[r2SCAN+D3(BJ)] trigonal copper monoiodide [P3m1], sheet, 2 layers: cleavage energy E_cl = 0.29 J/m^2
[PBEsol] trigonal MnFeNi [P3m1], (11-20) slab, 6.1 Å film (remark: doubtful): D(E) averaged from about 0.2 eV below to about 0.2 eV above E_F = 1.637 states/eV per atom